Computed values

We ran PBE+D3(BJ) on Bi2Sb2S3Se3 in R3m, no. 160 (+1.5% uniaxial strain along [1-100]) and found that its computed bandgap is 0.3 eV.
We ran PBEsol on Hf2CS MAX phase in P63/mmc and found that its computed bandgap is 0.0 eV.
When Al5InP6 in Cm, no. 8 (-1% uniaxial strain along [010]) is calculated with HSE06@PBE, the computed bandgap is 2.4 eV.
When AuIn2Sn2 in C2/c (+3.6% uniaxial strain along [001], other dimensions held) is calculated with PBE, the computed bandgap is 0.0 eV.